Simulation summary

DFT-PBEsol gives monoclinic In$_{6}$N$_{5}$As in Cm a near-Fermi-level density of states (DOS, window half-width ≈ 0.4 eV) of 0.064 states/eV per atom.
DFT-PBEsol predicts that tetragonal HfSn$_{3}$Se$_{8}$ in I-42m (-1.5% biaxial strain in the (001) plane) has a near-Fermi-level density of states (DOS, window half-width ≈ 0.4 eV) of 0.251 states/eV per atom, an E$_{strained}$ − E$_{unstrained}$ of 4.226 meV atom⁻¹ and an average in-plane stress (tensile positive) of -1.805 GPa.
DFT-r2SCAN predicts that trigonal TaMo$_{3}$S$_{4}$Se$_{4}$ in P3m1 (+2% biaxial strain in the (0001) plane) has a near-Fermi-level density of states (DOS, window half-width ≈ 0.4 eV) of 0.199 states/eV per atom.
DFT-PBE predicts that monoclinic Ta$_{3}$VC$_{4}$ in P2$_{1}$/m (+2% biaxial strain in the (001) plane, other dimensions held) has a near-Fermi-level density of states (DOS, window half-width ≈ 0.4 eV) of 0.395 states/eV per atom.